We ran r2SCAN meta-GGA on K4U3TiN8 (C2, No. 5) and found that its K 3p electron count per atom (filled states) is 6.0, its occupied K 3p band centre relative to the VBM is -15.02 eV, its U 6d electron count per atom (filled states) is 1.8, its occupied U 6d band centre relative to the VBM is -3.62 eV, its U 5f electron count per atom (filled states) is 2.6 and its occupied U 5f band centre relative to the VBM is -1.82 eV.
We ran r2SCAN meta-GGA on MnCu5 (Cmmm, No. 65) and found that its enthalpy of formation is -0.01 eV/atom.